When the Cd_Li defect in Li2CuAs [P-3m1] (1 out of 36) is calculated with PBEsol, the substitutional energy is 1.8 eV.
We ran PBEsol on Ge substituting for Bi in Ca4BiTe2I [I4/mmm] (1 in 4) (remark: doubtful) and found that its substitutional energy is 1.5 eV.
We ran PBEsol on the Ni_Pt defect in LaPt4Ag [F-43m] (1 out of 16) and found that its substitutional energy is 0.6 eV.
When Mo substituting for V in D022 VPd3 [I4/mmm] (1 in 8) is calculated with PET-OMat-S (machine-learned potential), the substitutional energy is 0.8 eV.
When the N_S defect (site 1 of 2) in YCuS2 [P212121] (1 out of 16) is calculated with r2SCAN+D3(BJ) (remark: doubtful: it includes the strain energy of another functional's geometry), the substitutional energy is 2.5 eV.
We ran HSE06 on the Si_Mn defect in Cu2Sb-type manganese aluminum germanide (1 out of 8) (remark: doubtful: it includes the strain energy of another functional's geometry) and found that its substitutional energy is 1.1 eV.
When the Hf_Lu defect in LuAG (lutetium aluminium garnet) (1 out of 12) is calculated with PBEsol (remark: doubtful: two programs disagree under PBEsol), the substitutional energy is 2.4 eV.
We ran SCAN+rVV10 on Ca substituting for Ba (site 1 of 2) in Ba3Hf2InO9 [P-3m1] (1 in 6) (remark: doubtful: it includes the strain energy of another functional's geometry) and found that its substitutional energy is 0.8 eV.
We ran PBEsol on the La_Ba defect in Ba6IrPt2 [R-3] (1 out of 24) and found that its substitutional energy is -0.4 eV.
When the Mn_Sb defect in famatinite Cu3SbS4 (1 out of 4) is calculated with MS1 (remark: doubtful: it includes the strain energy of another functional's geometry), the substitutional energy is -1.3 eV.
When the Ni_Fe defect in V3Fe [Pm-3n] (1 out of 8) is calculated with PBEsol, the substitutional energy is 0.0 eV.
We ran PBEsol on Na substituting for Ta (site 1 of 2) in SrTa4O11 [P6322] (1 in 8) and found that its substitutional energy is 13.6 eV.
When the Ag_Mg defect in MgC2 (magnesium dicarbide) [P42/mnm] (1 out of 16) is calculated with LDA (remark: doubtful: it includes the strain energy of another functional's geometry), the substitutional energy is 3.6 eV.
We ran r2SCAN on As substituting for O in IrO2 [Pa-3] (1 in 16) (remark: doubtful) and found that its substitutional energy is 3.5 eV.
We ran SevenNet-l3i5 (machine-learned potential) on the Zn_Ge defect (9-fold site) in Sr2Au2Ge3 [P21/m] (1 out of 12) and found that its substitutional energy is 0.0 eV.
When F substituting for S in NbS [P-3m1] (1 in 18) is calculated with SevenNet-l3i5 (machine-learned potential), the substitutional energy is -0.9 eV.
We ran N12 on Ge substituting for Al in AuAl [P-6m2] (1 in 12) and found that its substitutional energy is 0.7 eV.
When the Sn_Sb defect (site 4 of 4) in In5GaAs2Sb4 [Pm] (1 out of 8) is calculated with PBEsol, the substitutional energy is 0.0 eV.
When the Ga_Ir defect in CaIrO3 (calcium iridate) [P6322] (1 out of 6) is calculated with LDA (remark: doubtful: it includes the strain energy of another functional's geometry), the substitutional energy is -2.2 eV.
We ran vdW-DF-C09 on Ba substituting for La (site 2 of 2) in La3Y12Sc [P4/mmm] (1 in 6) (remark: doubtful: it includes the strain energy of another functional's geometry) and found that its substitutional energy is 0.6 eV.
When Te substituting for Se in InAlSe2 [I4/mcm] (1 in 16) is calculated with r2SCAN, the substitutional energy is 0.8 eV.
When the S_O defect in Ba2OTe [P4/nmm] (1 out of 8) is calculated with r2SCAN, the substitutional energy is 2.3 eV.
When the Sn_Al defect (site 1 of 3) in GaAlPSb [Pm] (1 out of 12) is calculated with AM05 (remark: doubtful: it includes the strain energy of another functional's geometry), the substitutional energy is 1.3 eV.
When the N_O defect (next to 3 Bi) in MgBi4O8 [P-1] (1 out of 16) is calculated with HSE06, the substitutional energy is 4.6 eV.